First-principles data

| compound | system | theory | remark | passivation reaction energy (negative if exothermic) exchanging atoms with Br2 molecules (Fermi level at mid-gap of Si) [eV] | passivation reaction energy (negative if exothermic) from HBr, releasing 1/2 H2 (Fermi level at mid-gap of Si) [eV] |
|---|---|---|---|---|---|
| Si dangling bond (backed by two O and one Si) with added Br near the interface of SiO2 on Si(110) | 1.4 Å from interface 1 on the amorphous SiO2 side | r2SCAN | one site in one model; the site was built around H, so may be tight; a lower structure may be missing; not checked against measurements | -2.19 | -1.66 |